Computed values

Calculations on In2Sb2S3Te3 (space group Pm) with HSE06+D3(BJ) (remark: doubtful: it includes the strain energy of another functional's geometry) yield a formation energy from the elements of -0.32 eV atom⁻¹.
With HSE06, we obtain for a thin film exposing the (001) face of TiGe (about 9 Å thick, with Zr for the outermost Ti) a calculated band gap of 0.00 eV.
With PBEsol, we obtain for Ca2Bi3 (space group C2/m) a bulk modulus B of 42 GPa.
Experimentally, YTaO4 (phase not stated) has an optical gap of 5.0 eV (luminescence excitation spectrum). Calculations on YTaO4 (space group I4_1md) with HSEsol yield a calculated band gap of 4.76 eV.
With MACE-MPA-0 (machine-learned potential), we obtain for Mo substituting for V (site 2 of 2) in NbV4B6 (space group Cmmm) (1 in 16) a substitution energy E_sub of 0.53 eV.
Calculations on Sn4S7O (space group R3m) with mTASK yield an electron effective mass m* of 0.50 m₀.
With HSE06, we obtain for Te substituting for Se in Th2N2Se (space group P-3m1) (1 in 6) (remark: doubtful: it includes the strain energy of another functional's geometry) a substitution energy E_sub of 1.19 eV.
With r2SCAN, we obtain for the neutral Sn_{Cd} defect (site 2 of 2) in Cd3SnS4 (space group P4/mmm) (32-atom cell) an average outward breathing displacement of the defect's nearest neighbours of 0.068 Å and a max. displacement of host atoms of 0.106 Å.
Calculations on the (11-20) surface of Nb2CN (space group P-6m2) (6.0 Å film) with HSE06 yield a density of electronic states g(E) within roughly 0.2 eV on either side of the Fermi level of 0.426 states/eV per atom.
Calculations on the Sn_{V} defect in scheelite LuVO4 (1 in 4) with r2SCAN yield an a of 5.048 Å, a c-axis length of 10.95 Å, a ⟨dNN⟩ (dopant site, 4-fold coordination) of 1.954 Å and a ΔV/V (per-atom volumes) of 2.743 %.
Calculations on the (10-11) surface plane of Sc4Ir2Rh (space group R-3m) (7.6 Å film) with HSE06 (remark: doubtful: it includes the strain energy of another functional's geometry) yield an E_surf of 1.74 J/m².
Calculations on the neutral V_{Zn} defect (site 4 of 6) in Zn8SSe7 (space group P1) (32-atom cell) with PBEsol (remark: doubtful) yield a total spin moment ms of the cell of 0.446 μB and a largest local magnetic moment (spin contribution) of 0.077 μB.
With r²SCAN+rVV10, we obtain for a nanosheet of In2SSe2 (space group C2/m) (1 layer) an ionisation energy of 6.46 eV.
When MnCo2Ge (Fm-3m) is measured, the ordered moment is 3.6 μB (L21, for Mn). With MVS, we obtain for MnCo2Ge (space group Fm-3m) a density of electronic states g(E) within roughly 0.4 eV on either side of the Fermi level of 0.543 states/eV per atom, a spin polarization ratio near the Fermi energy of -1.62 % and a largest local magnetic moment (spin contribution) of 3.317 μB.
With PBEsol, we obtain for the (100) surface plane of NbMo2Al8 (space group C2/m) (13.6 Å film) an E_vac − EF of 3.97 eV.
Calculations on In2Ga3P3S3 (space group Pmm2) with r2SCAN yield a bulk modulus B of 52 GPa.